A silver dopant on a silicon site (AgSi) in 3C-carborundum [F-43m] (3C polytype, charge -2, spin 1/2, about C3v symmetry, nucleus: C with 3 Si at 1.83 to 1.84 Å and 1 Ag at 2.16 Å, with the most spin) was studied in DFT-HSE06, where its principal ¹³C hyperfine value (smallest in size) equals 12.2 MHz, its principal ¹³C hyperfine value (middle in size) equals 12.2 MHz, its principal ¹³C hyperfine value (largest in size) equals 130 MHz and its core-polarization part of the isotropic ¹³C hyperfine coupling equals -45.7 MHz.